{"formula": "Y3Sb2S", "sg": "P-3m1", "case": "(10-10) surface, 10.8 Å film", "xc": "HSE03", "density of states N(E) averaged over approximately EF ± 0.2 eV [states/eV per atom]": 0.548}
{"formula": "VNi3", "case": "(10-10) thin film, about 8 Å thick, with Pd for the outermost Ni", "xc": "HSEsol", "density of states N(E) averaged over approximately EF ± 0.2 eV [states/eV per atom]": 0.434}
{"formula": "PtAs", "sg": "P63/mmc", "case": "(10-10) surface, 10.1 Å film", "xc": "EV93", "remark": "doubtful", "density of states N(E) averaged over approximately EF ± 0.2 eV [states/eV per atom]": 0.566}
{"formula": "Ba4InO", "case": "(001) film, about 9 Å thick (on the ordered crystal's own axes), with Sr for the outermost Ba", "xc": "mBEEF", "density of states N(E) averaged over approximately EF ± 0.2 eV [states/eV per atom]": 0.905}
{"formula": "AgCuSb", "sg": "P4/nmm", "case": "(100) surface, 12.5 Å film", "xc": "r2SCAN", "density of states N(E) averaged over approximately EF ± 0.2 eV [states/eV per atom]": 0.333}
{"formula": "Mg3PtPd", "sg": "Cmcm", "xc": "HSE06", "density of states N(E) averaged over approximately EF ± 0.2 eV [states/eV per atom]": 0.306}
{"formula": "TaWN", "sg": "P4/nmm", "case": "(100) surface, 4.6 Å film", "xc": "HSE12s", "density of states N(E) averaged over approximately EF ± 0.2 eV [states/eV per atom]": 0.502}
{"formula": "Y2PdGe", "sg": "Amm2", "case": "(110) surface, 11.5 Å film", "xc": "PBEsol", "density of states N(E) averaged over approximately EF ± 0.2 eV [states/eV per atom]": 0.616}